[HSE06 on r2SCAN geometries] O-doped BAs (F-43m, 6.25% of As sites substituted, 2.3×10²¹ cm⁻³), neutral dopant superlattice, r2SCAN cell parameters of the undoped host, mm2 (C2v) symmetry at the dopant, SOC excluded (remark: not checked against measurements; one dopant per cell can't show mixed charge states): number of free carriers per dopant in the host's bands = 0.00
[r²SCAN] beta-Ga2O3 (C2/m) containing 1.6×10²¹ vanadium atoms per cubic centimeter in place of 4.17% of its gallium atoms, neutral dopant in a periodic supercell, site coordinated by 6 O, undoped r2SCAN lattice parameters, Cs site symmetry, without SOC (remark: not checked against measurements; one dopant per cell can't show mixed charge states): number of free carriers per dopant in the host's bands = 0.00